Simulation summary

Sn5O6 in P2_1/c was studied in PBE0, where its calculated smallest direct gap equals 3.240 eV.
Na3AsSe3 in P213 (-1.2% biaxial strain in the (001) plane) was studied in HSE03 (remark: doubtful: the k-points may have missed a band edge, or a crossing of bands), where its calculated smallest direct gap equals 2.736 eV.
Hf2SrBaO6 in P4/mmm (biaxially strained by +1.6% in the (001) plane) was studied in GGA-PBE, where its calculated smallest direct gap equals 3.808 eV.
TaRbO3 in Amm2 was studied in r²SCAN, where its calculated smallest direct gap equals 3.457 eV.
Experiment gives unstrained ZnS (2H, P63mc) a band gap of 3.91 eV (2 K, gap at Gamma). wurtzite ZnS ([11-20]–[1-100] shear strain: +1.2%) was studied in GGA-PBE, where its calculated smallest direct gap equals 2.052 eV.
In experiments on SnCdP2 (I-42d), the band gap is 1.17 eV (chalcopyrite, direct, lowest interband transition A). Within B3PW91, chalcopyrite SnCdP2 in I-42d is found to have a calculated smallest direct gap of 1.547 eV.
Experiment gives ZnSe0.5Te0.5 (alloy, F-43m) a band gap of 2.12 eV. Within GGA-PBE, ordered ZnSe0.5Te0.5 in P3m1 is found to have a calculated smallest direct gap of 0.442 eV.
Within vdW-DF, NbVNa2O6 in Fm-3m is found to have a calculated smallest direct gap of 0.614 eV.
Within GGA-PBEsol, NbTaLi2O6 in R-3 ([1-100] axis strained uniaxially by -2%) is found to have a calculated smallest direct gap of 2.983 eV.
In experiments on unstrained C (diamond, Fd-3m), the smallest direct gap is 7.12 eV (natural diamond, onset of direct absorption, optical absorption). cubic diamond (C) ([001] axis strained uniaxially by -3%) was studied in GGA-PBE, where its calculated smallest direct gap equals 5.037 eV.
Within HSE, SnSi5Ge6 in Pm ([010]–[100] shear strain: +3.6%) is found to have a calculated smallest direct gap of 0.868 eV.
A 2D sheet of ScSbSeTe2 was studied in HSE, where its calculated smallest direct gap equals 1.373 eV.